We ran HSE on Hf2TiCrN4 (Pmm2, No. 25) (+0.8% biaxial strain in the (100) plane) and found that its magnetic moment is 0.38 μB/atom.

When TaVPt2Se8 (P-1, No. 2) is calculated with HISS, the magnetic moment is 0.17 μB/atom.

We ran r²SCAN+SOC on WFeIr2 (P4/mmm, No. 123) (on the lattice of NbFeIr2) and found that its magnetic moment is 0.49 μB/atom.

We ran r²SCAN on SrCa2CuSi2O8 (P-3m1, No. 164) and found that its magnetic moment is 0.07 μB/atom.

When Sr3FeRuO8 (R3m, No. 160) is calculated with LDA, the magnetic moment is 0.34 μB/atom.

When Co3Pt2 (P-3m1, No. 164) (-0.75% biaxial strain in the (0001) plane) is calculated with SOGGA11, the magnetic moment is 1.09 μB/atom.

When CrNiF6 (R-3, No. 148) (-2% biaxial strain in the (0001) plane) is calculated with HSE, the magnetic moment is 0.00 μB/atom.

We ran GGA-PBEsol on MnFe3Co3Pt (Pmm2) (+1.6% biaxial strain in the (010) plane) and found that its magnetic moment is 1.95 μB/atom.